First-principles data

Task: estimate the HSE06-D3(BJ)//r²SCAN+rVV10 result for the reaction O-H* + MoCl5 → O-MoCl4* + HCl on dimerized Si(100)-(2×1) slab bearing one OH per dimer along one side of the row and one H per dimer along the other (surface cell area 1.18 nm²) (remark: not checked against measurements; other bonds change too).
Answer: reaction energy from the separated reactants to the adsorbed products -1.21 eV, ΔE_r for non-interacting reactants going to non-interacting products -0.88 eV and by-product desorption energy 0.33 eV

Q: What does r²SCAN+rVV10 give for the reaction O-H* + CoCp(CO)2 → O-Co(CO)2* + CpH (CoCp(CO)2 = dicarbonyl(cyclopentadienyl)cobalt) at a full inhibitor layer of acetic acid (bound by AcOH + OH* → C2H3O2* + H2O; 3.4 per nm²) on amorphous SiO2 with 4.1 OH per nm² (1.45 nm² cell) (remark: not checked against measurements; one patch of a glass that a learned potential made; the slab has a lower form)?
A: The reaction energy from the separated reactants to the adsorbed products is 1.39 eV and the ΔE_r for non-interacting reactants going to non-interacting products is 1.54 eV.

Q: What does optB88-vdW//r²SCAN+rVV10 give for the reaction BuPO3H2* → BuPO3H2 at a full inhibitor layer of butylphosphonic acid (bound by BuPO3H2 + OH* → PC4H10O3* + H2O; 3.4 per nm²) on Mo native oxide, modeled as a-MoO3 with 4.1 OH/nm² (surface cell area 1.46 nm²) (remark: r2SCAN+rVV10 missed its lab check on layers' densities and losses; one patch of a glass that a learned potential made)?
A: The reaction energy ΔE, products fully separated is 2.41 eV.

Q: What does HSE06-D3(BJ)//r²SCAN+rVV10 give for the reaction [C5H7O2]* + Hf(MeCp)2Me2 → Me* + [C5H7O2]Hf(MeCp)2Me* (Hf(MeCp)2Me2 = dimethylbis(methylcyclopentadienyl)hafnium) at a full inhibitor layer of acetylacetone (enol) (bound by Hacac + OH* → C5H7O2* + H2O; 3.3 per nm²), less one molecule per cell, on amorphous HfO2 with 6.7 OH per 100 Å² of surface (surface cell area 1.19 nm²) (remark: not checked against measurements; one patch of a glass that a learned potential made)?
A: The reaction energy from the separated reactants to the adsorbed products is 0.40 eV.

Q: What does r²SCAN+rVV10 give for the reaction MoO2(acac)2 → MoO2(acac)* + acac* (MoO2(acac)2 = bis(acetylacetonato)dioxomolybdenum) on clean platinum (111) surface (surface cell area 1.67 nm²) (remark: not checked against measurements; a structure isn't fully relaxed; its electronic state is in doubt)?
A: The reaction energy from the separated reactants to the adsorbed products is -2.32 eV.

Task: estimate the rev-vdW-DF2//r²SCAN+rVV10 result for the reaction [C4H9S]* + AlHMe2 → Me* + [C4H9S]AlHMe (AlHMe2 = hydridodimethylaluminium) at a full inhibitor layer of butanethiol (bound by BuSH → C4H9S* + ½ H2; 6.1 per nm²) on clean copper (111) surface (surface cell area 1.48 nm²) (remark: not checked against measurements).
Answer: ΔE_r for non-interacting reactants going to non-interacting products 0.89 eV

Q: What does HSE06-D3(BJ)//r²SCAN+rVV10 give for the reaction Cl* + HfCp(NMe2)3 → NMe2* + Hf(C5H5)Cl(NMe2)2 (HfCp(NMe2)3 = (cyclopentadienyl)tris(dimethylamido)hafnium) on (0001) face of beta-Si3N4 with a mixed termination of 6.0 Cl and 6.0 NH per square nanometre (surface cell area 1.50 nm²) (remark: not checked against measurements)?
A: The reaction energy from the separated reactants to the adsorbed products is -1.35 eV, the ΔE_r for non-interacting reactants going to non-interacting products is -0.82 eV and the by-product desorption energy is 0.54 eV.

Q: What does optB88-vdW//r²SCAN+rVV10 give for the reaction [C4H9S]* + MoF6 → F* + [C4H9S]MoF5* at a full inhibitor layer of butanethiol (bound by BuSH → C4H9S* + ½ H2; 6.1 per nm²) on clean tungsten (110) surface (surface cell area 1.48 nm²) (remark: not checked against measurements)?
A: The reaction energy from the separated reactants to the adsorbed products is -0.16 eV and the ΔE_r for non-interacting reactants going to non-interacting products is 1.80 eV.

Task: estimate the RPBE//r²SCAN+rVV10 result for the reaction Ru(C6H6)(chd) → C12H13Ru* + H* (by C-H scission, on the surface's metal atoms; Ru(C6H6)(chd) = (benzene)(1,3-cyclohexadiene)ruthenium) on clean c-TaN(100), distorted (surface cell area 1.54 nm²) (remark: not checked against measurements; a structure isn't fully relaxed; its electronic state is in doubt; the ideal slab's distortion is peculiar to this cell).
Answer: reaction energy from the separated reactants to the adsorbed products 0.45 eV

Q: What does optB88-vdW//r²SCAN+rVV10 give for the reaction WCl5 → WCl4* + Cl* on clean molybdenum (110) surface (surface cell area 1.12 nm²) (remark: not checked against measurements; a structure isn't fully relaxed)?
A: The reaction energy before product desorption, relative to the separated reactants, with the surface annealed is -6.68 eV.

Q: What does r²SCAN+rVV10 give for the reaction [CH3O]* + Mo(cht)(CO)3 → [CH3O]Mo(cht)(CO)2* + CO (Mo(cht)(CO)3 = tricarbonyl(cycloheptatriene)molybdenum) at a full inhibitor layer of trimethoxy(propyl)silane (bound by Si(nPr)(OMe)3 → SiC5H13O2* + CH3O*; 1.7 per nm²) on bare TiN(100) (1.78 nm² cell) (remark: not checked against measurements; a spectator ligand has slipped on or left its metal)?
A: The reaction energy from the separated reactants to the adsorbed products is 0.89 eV.

Task: estimate the optB88-vdW//r²SCAN+rVV10 result for the reaction Ru(EtCp)* + H2 → RuH* + EtCpH on amorphous WO3 with 4.1 OH per nm² (a model of tungsten's native oxide), carrying the product of O-H* + Ru(EtCp)(dmpd) → O-Ru(EtCp)* + Hdmpd (surface cell area 1.46 nm²) (remark: not checked against measurements; a structure isn't fully relaxed; one patch of a glass that a learned potential made; the precursor's own reaction is doubtful).
Answer: ΔE_r for non-interacting reactants going to non-interacting products 3.56 eV and by-product desorption energy 3.48 eV

Q: What does rev-vdW-DF2//r²SCAN+rVV10 give for the reaction Ru(tmm)(CO)3 → C7H5O3Ru* + H* (by C-H scission, and then H2O leaves to the gas; Ru(tmm)(CO)3 = tricarbonyl(trimethylenemethane)ruthenium) at a full inhibitor layer of (dimethylamino)trimethylsilane (bound by SiMe3(NMe2) + H* → SiC3H9* + C2H7N; 2.8 per nm²) on wurtzite CoO(0001) with 5.7 bridging OH per nm² (a model of native cobalt oxide) (surface cell area 1.40 nm²) (remark: not checked against measurements; this method nearly closes the oxide's gap)?
A: The reaction energy from the separated reactants to the adsorbed products is 2.41 eV and the ΔE_r for non-interacting reactants going to non-interacting products is 3.52 eV.